compound, system, theory, remark, result
V_O in amorphous In-Ga-Zn-O (In:Ga:Zn = 2:3:1 at. ratio), -, DFT-HSE06, "a learned potential made the glass; probably too shallow; leaves out levels buried in the valence band; some of its traps are shallow in r2SCAN, and may ionise in a larger cell", "σ of the occupied KS defect level over sites, charge 0 0.50 eV"
"hydroxylated β-Ga2O3(010), with 5.8 terminal OH and 5.8 bridging OH per nm², after adsorbing 5.8 HCl per nm²", 1.37 nm² cell, r2SCAN+rVV10, "a rebuilt layer, which a real surface needn't reach; from a provisional projection", "⟨ICOHP⟩ of H–O bonds, added H bound to 1 O -8.81 eV; mean hydrogen–oxygen bond order (ICOBI) for added hydrogen bound to 1 O 0.70"
GaAs, F on the As site (F(As)), DFT-r2SCAN, -, "nearest-neighbour F–Ga distance, charge state +2 2.05 Å; off-center distance of the F dopant, charge state +2 0.80 Å; nearest-neighbour F–Ga distance, charge state 0 2.04 Å; off-center distance of the F dopant, charge state 0 1.11 Å"
a free-standing (010) film of 6 cation layers cut from polar orthorhombic (Pca21) ZrO2, "polar axis c, at -1.5% biaxial strain, bare", one-shot HSE06 on r2SCAN+rVV10 orbitals and geometries, not checked against measurements, "specific surface energy (mean of both faces, relative to the equally strained crystal) 1.82 J m⁻²; total energy minus that of the strain-free bulk P21/c structure 571.0 meV per cation; energy of the corresponding bulk at the same strain with respect to unstrained monoclinic (P21/c) bulk 79.4 meV per cation"
amorphous SiBCN containing 8 atomic percent hydrogen (modeled as Si28B24N54C8H10), "reaction Si-N + H2 → Si-H + H-N of one molecule with one Si-N bond, at one 1.86 Å bond picked for a low transition state, with the attacked Si bonded to 3 N and 1 C, and the leaving N to 3 Si at angles of 107° and 119° to the bond, at the transition state", r2SCAN+rVV10, the glass is a bond-switching model, Bader effective charge of the Si being attacked 2.87 e; Bader effective charge of the departing N atom -2.10 e; q_Bader(attacking H of the molecule) -0.49 e; partial charge (Bader) on the transferred H 0.35 e
amorphous InGaZnO4, "Ga atom (neighbours O at 1.83, 1.85, 1.85 and 1.94 Å; nearest metal Zn at 2.86 Å; 4.21 Å from the defect) at an O vacancy holding two H (charge +1; as H2; the missing O was bonded to 2 In and 1 Ga; nearest metals In at 2.1 Å, Ga at 2.3 Å, In at 3.0 Å, Ga at 3.7 Å and Ga at 3.8 Å)", DFT-r2SCAN, a learned potential made the glass; it may ionize in a larger cell; this form is never the stable one in HSE06, s contribution to the local spin moment in the PAW sphere 0.006 electrons; np↑ − np↓ within the atomic PAW sphere 0.003 electrons; local d spin magnetization in the PAW sphere 0.000 electrons
a-Ga-Zn-O (cation ratio Ga:Zn = 1:5), "Zn atom (neighbours O at 1.94, 1.95, 1.98 and 2.00 Å; nearest metal Zn at 2.70 Å; 4.2 Å from the defect) at an O vacancy (charge +1; the missing O was bonded to 2 Ga and 1 Zn; nearest metals Ga at 1.4 Å, Ga at 1.7 Å, Zn at 2.6 Å, Zn at 3.1 Å and Zn at 3.2 Å)", LAK on r2SCAN geometries, a learned potential made the glass; the structure isn't a minimum in HSE06; this form is never the stable one in HSE06, s contribution to the local spin moment in the PAW sphere 0.002 electrons; np↑ − np↓ within the atomic PAW sphere 0.005 electrons; local d spin magnetization in the PAW sphere 0.006 electrons
Ag6 cluster adsorbed on Si(111) with 1 ML H (H to top Si atom ratio of 1:1), -, r2SCAN+rVV10, "this method missed its lab check; reactions weren't searched for, so a lower one may exist", energy difference E(surface bonds broken) − E(lowest intact form) -0.62 eV
reaction 3/2 Mo3Si(s) + MoF6(g) → 11/2 Mo(s) + 3/2 SiF4(g), -, rev-vdW-DF2, "this method missed its lab check, putting depositions too far uphill", ZPE-uncorrected reaction energy (electronic energies only) -4.13 eV; Gibbs free energy of reaction at 200 °C and 1 bar partial pressure of each gas -4.45 eV; Gibbs free energy of reaction at 300 °C and 1 bar partial pressure of each gas -4.52 eV; Gibbs free energy of reaction at 400 °C and 1 bar partial pressure of each gas -4.59 eV
reaction MoO2Cl2(g) + 3 SiH4(g) → Mo(s) + SiCl2(g) + 2 SiH3OH(g) + 2 H2(g), -, rev-vdW-DF2, "this method missed its lab check, putting depositions too far uphill", ZPE-uncorrected reaction energy (electronic energies only) -0.97 eV; Gibbs free energy of reaction at 200 °C and 1 bar partial pressure of each gas -1.58 eV; Gibbs free energy of reaction at 300 °C and 1 bar partial pressure of each gas -1.74 eV; Gibbs free energy of reaction at 400 °C and 1 bar partial pressure of each gas -1.90 eV
interstitial H in amorphous In-Ga-Zn oxide (In:Ga:Zn = 1:1:2), 162-atom sample no. 5, HSE06 (relaxed in HSE06) + transition-state theory with r2SCAN prefactors, "a learned potential made the glass; the activation energy is too high, to judge by measurements", lg(D / cm² s⁻¹) at 100 °C for q = +1 -18.9; lg(D / cm² s⁻¹) at 200 °C for q = +1 -15.2; lg(D / cm² s⁻¹) at 300 °C for q = +1 -12.8; lg(D / cm² s⁻¹) at 400 °C for q = +1 -11.1
the aqueous oxidation of the Si-H bond of Si(SiH3)(CH3)(OH)-H (a cluster model of silicon with carbon) by H2O2, "3 further explicit waters, etchant at 1 mol/L, multistep oxidation", ωB97M-V/SMD//B3LYP-D4, this method missed its lab check; the change with temperature is unreliable, "ΔG‡(80 °C, largest rise from reactants or any earlier minimum) 132.4 kJ mol⁻¹; log10 of the pseudo-first-order Eyring rate constant per bond in s⁻¹ at 80 °C and 1 mol/L etchant -6.7"